Computed values

## Ta3Ru4Cu [Pmmm]
r²SCAN results
elastic modulus c44: 84.4 GPa
elastic modulus c55: 129 GPa
elastic modulus c66: 129 GPa

## Y10Sn3Te3 [P-62m]
r²SCAN results
Te 5s orbital occupancy per atom: 1.6
tellurium 5s band centre (filled states only, Fermi level at zero): -12.80 eV
Te 5p orbital occupancy per atom: 4.3
tellurium 5p band centre (filled states only, Fermi level at zero): -4.64 eV

## C12H12FeO6 [P21/c]
r²SCAN+rVV10 shifted to the HSE06 gap results
589 nm refractive index along an indicatrix axis inclined at 38° to a: 0.07
refractive index n along [010] at λ = 589 nm: 1.52
refractive index at 589 nm at 41° to the c axis: 1.68

## ScVO4 [C2/m]
r²SCAN results
density of states effective mass for electrons: 4.8 m_0
NC (300 K): 2.6e+20 per cm³
CB1–CB2 separation: 0.09 eV
hole mass: 4.6 m_0
mdh*: 11 m_0
VB effective density of states at 300 K: 8.8e+20 per cm³

## Cu2NiTi3S8 [R-3m]
HSE06 results
theoretical band-gap energy: 0.13 eV

## TiV2Rh5 [Pbam]
r²SCAN results
net magnetization: 0.00 μ_B/atom

## CeAuIn [P-62m]
r²SCAN results
wavelength at the reflectance minimum: 430 nm
reflectance R(λ_dip): 45 %

## NiPd2 [C2/m]
r²SCAN results
shortest Ni–Pd distance: 2.56 Å